Simulation summary

Task: estimate the PBEsol ΔSCF on r2SCAN+rVV10 geometries result for a surface Ti atom (bonded to 5 O, and to O of the adsorbate; 0.9 Å below the adsorbate-free surface's top heavy atom; one of 2 alike) beside intact adsorbed acetylacetone (enol) on clean (101) face of TiO2 in the anatase structure (adsorbate coverage of 0.86 per nm²) (remark: its calibration, in a metal, may not carry over; less sure, as electrons probably drifted into a level that the hole pulls down; less sure for a transition metal in a compound).
Answer: Ti 2p3/2 core-level binding energy (CLBE, from the surface's pre-adsorption vacuum level, aligned to one measured peak) 462.86 eV